First-principles data

Compound	Case	Method	Remark	Vertical transition level relative to the a-HfO$_{2}$ valence band maximum, q = +1 → +2 [eV]	Structural relaxation energy after vertical charging, q = +1 to q = +2 [eV]	Mass-weighted displacement ΔQ between charge states +2 and +1 [amu^½ Å]
an O vacancy near the interface of amorphous HfO2 on amorphous SiO2	3.1 Å into the amorphous SiO2 from interface 1, at a site bonded to 2 Si	DFT-HSE06	one site in one model; a metastable level; this method missed its lab check; includes rebonding	0.90	2.31	15.7